DFT results

ordered CdS<sub>0.25</sub>Te<sub>0.75</sub> (No. 31) by SevenNet-l3i5 (machine-learned potential) => formation energy -0.50 eV per atom
HfTi<sub>2</sub>Al<sub>4</sub> (No. 139) by r²SCAN => formation energy -0.44 eV per atom
B<sub>2</sub>NP (No. 31) by r²SCAN => lattice constant a 2.880 Å, lattice constant b 5.065 Å, lattice constant c 4.743 Å, density 3.197 g/cm³, mean distance to the nearest neighbour 1.682 Å
PbCd<sub>2</sub>Hg<sub>2</sub>Se<sub>5</sub> (No. 119) by LDA => volume 29.6 Å³ per atom
PbMg<sub>2</sub>ZnSeTe<sub>3</sub> (No. 38) by r²SCAN => calculated band gap 0.47 eV
RbIrS2 (R-3m) by TPSS => density of states within about 0.2 eV of the Fermi level 0.325 states/eV per atom, mean Fermi velocity 2.397 10⁵ m/s
ordered SnS<sub>1.5</sub>Te<sub>0.5</sub> (No. 156) by BEEF-vdW => density of states within about 0.2 eV of the Fermi level 0.295 states/eV per atom
Cu2GeS3 (Imm2), -2.25% uniaxial strain along [010] by GGA-PBEsol => volume 17.8 Å³ per atom
CdSnSSe (No. 187) by HSE => lowest optical phonon at the zone centre (negative if imaginary) 27.36 cm⁻¹
In<sub>2</sub>GaBSb<sub>2</sub>P<sub>2</sub> (No. 25) by PET-OMAD-S (machine-learned potential) (remark: without LO-TO splitting) => highest zone-center phonon 544 cm⁻¹
Tl<sub>2</sub>Na<sub>2</sub>TiTe<sub>4</sub> (No. 21), at the lattice parameters of Cs<sub>2</sub>Na<sub>2</sub>TiTe<sub>4</sub> by HSE => calculated band gap 2.01 eV
Ni<sub>6</sub>InSn (No. 187) by r²SCAN => phonon-limited resistivity at 300 K 19.0 μΩ cm